Computed values

At the r²SCAN level, CaIn2Ga4 in Cmcm shows a bare conduction-electron plasma energy Ep of 4.82 eV, a minimum unscreened plasma energy over polarizations of 2.41 eV, a position of the lowest plasmon resonance of 12.57 eV, a localized surface plasmon resonance quality factor −ε1/ε2 at 633 nm of 0.12, a solar absorptance of an opaque sample of 34 % and a daylight transmission at 10 nm thickness of 12 %.
According to r²SCAN, Ag2Ta2O7 in #227 has a bare conduction-electron plasma energy Ep of 1.48 eV, a solar absorptance of an opaque sample of 77 %, a daylight transmission at 10 nm thickness of 86 % and a mean imaginary dielectric constant ε₂ due to interband transitions at wavelengths of 800 to 2500 nm of 7.0.
At the r²SCAN level, Ba2Pd6InB in #166 shows a bare conduction-electron plasma energy Ep of 3.20 eV, a minimum unscreened plasma energy over polarizations of 3.03 eV, a position of the lowest plasmon resonance of 10.86 eV, a solar absorptance of an opaque sample of 47 %, a daylight transmission at 10 nm thickness of 27 % and a spectral width of the hyperbolic regime of 0.00 eV.
At the r²SCAN+rVV10 level, Y6Bi3SbSe2 in #12 shows a bare conduction-electron plasma energy Ep of 3.73 eV, a minimum unscreened plasma energy over polarizations of 3.67 eV, a position of the lowest plasmon resonance of 1.00 eV, an extent of the optically clear region above the plasmon energy of 0.00 eV, a solar absorptance of an opaque sample of 62 % and a daylight transmission at 10 nm thickness of 41 %.
According to r²SCAN, Ta5Mo3 in #12 has a bare conduction-electron plasma energy Ep of 5.81 eV, a minimum unscreened plasma energy over polarizations of 4.92 eV, a position of the lowest plasmon resonance of 10.34 eV, a localized surface plasmon resonance quality factor −ε1/ε2 at 633 nm of 0.04, a solar absorptance of an opaque sample of 36 % and a daylight transmission at 10 nm thickness of 20 %.
At the r²SCAN level, Th3AlC3 in #123 shows a bare conduction-electron plasma energy Ep of 3.17 eV, a minimum unscreened plasma energy over polarizations of 2.95 eV, a position of the lowest plasmon resonance of 15.01 eV, a solar absorptance of an opaque sample of 53 %, a daylight transmission at 10 nm thickness of 32 % and a spectral width of the hyperbolic regime of 0.00 eV.
At the r²SCAN level, Zn3GaO4 in #121 shows a bare conduction-electron plasma energy Ep of 3.94 eV, a minimum unscreened plasma energy over polarizations of 3.89 eV, a position of the lowest plasmon resonance of 2.11 eV, an extent of the optically clear region above the plasmon energy of 3.01 eV, a localized surface plasmon resonance quality factor −ε1/ε2 at 633 nm of 2.2 and a solar absorptance of an opaque sample of 41 %.
According to r²SCAN, CoNi in #62 has a bare conduction-electron plasma energy Ep of 6.79 eV, a minimum unscreened plasma energy over polarizations of 6.70 eV, a localized surface plasmon resonance quality factor −ε1/ε2 at 633 nm of 0.51, a solar absorptance of an opaque sample of 29 %, a daylight transmission at 10 nm thickness of 15 % and a spectral width of the hyperbolic regime of 0.00 eV.
According to r²SCAN, Sc5Ni4Ru in P4/mmm has a bare conduction-electron plasma energy Ep of 5.30 eV, a minimum unscreened plasma energy over polarizations of 5.13 eV, a position of the lowest plasmon resonance of 12.85 eV, a localized surface plasmon resonance quality factor −ε1/ε2 at 633 nm of 0.15, a solar absorptance of an opaque sample of 41 % and a daylight transmission at 10 nm thickness of 44 %.
At the r²SCAN level, Ta3Ga in #63 shows a bare conduction-electron plasma energy Ep of 2.82 eV, a minimum unscreened plasma energy over polarizations of 2.53 eV, a position of the lowest plasmon resonance of 21.11 eV, a solar absorptance of an opaque sample of 42 %, a daylight transmission at 10 nm thickness of 19 % and a spectral width of the hyperbolic regime of 0.00 eV.
According to r²SCAN, ZrB in Pnma has a bare conduction-electron plasma energy Ep of 4.41 eV, a minimum unscreened plasma energy over polarizations of 3.41 eV, a position of the lowest plasmon resonance of 19.21 eV, a solar absorptance of an opaque sample of 51 %, a daylight transmission at 10 nm thickness of 31 % and a spectral width of the hyperbolic regime of 0.00 eV.
According to r²SCAN, CrAs in #194 has a bare conduction-electron plasma energy Ep of 3.05 eV, a minimum unscreened plasma energy over polarizations of 2.75 eV, a position of the lowest plasmon resonance of 20.15 eV, a solar absorptance of an opaque sample of 54 %, a daylight transmission at 10 nm thickness of 30 % and a spectral width of the hyperbolic regime of 0.00 eV.
At the r²SCAN level, Ca3ScIn12 in #123 shows a bare conduction-electron plasma energy Ep of 6.08 eV, a minimum unscreened plasma energy over polarizations of 5.91 eV, a position of the lowest plasmon resonance of 11.67 eV, a localized surface plasmon resonance quality factor −ε1/ε2 at 633 nm of 1.4, a solar absorptance of an opaque sample of 21 % and a daylight transmission at 10 nm thickness of 21 %.
At the r²SCAN level, LaAg5 in #191 shows a bare conduction-electron plasma energy Ep of 4.70 eV, a minimum unscreened plasma energy over polarizations of 3.60 eV, a position of the lowest plasmon resonance of 8.05 eV, a localized surface plasmon resonance quality factor −ε1/ε2 at 633 nm of 0.64, a solar absorptance of an opaque sample of 33 % and a daylight transmission at 10 nm thickness of 40 %.
At the r²SCAN level, Mg3Rh2Pt in Cmmm shows a bare conduction-electron plasma energy Ep of 6.17 eV, a minimum unscreened plasma energy over polarizations of 6.05 eV, a position of the lowest plasmon resonance of 15.29 eV, a localized surface plasmon resonance quality factor −ε1/ε2 at 633 nm of 0.52, a solar absorptance of an opaque sample of 32 % and a daylight transmission at 10 nm thickness of 29 %.
At the r²SCAN level, YIr2PdB in #123 shows a bare conduction-electron plasma energy Ep of 2.62 eV, a minimum unscreened plasma energy over polarizations of 2.36 eV, a position of the lowest plasmon resonance of 7.45 eV, a solar absorptance of an opaque sample of 49 %, a daylight transmission at 10 nm thickness of 19 % and a spectral width of the hyperbolic regime of 0.00 eV.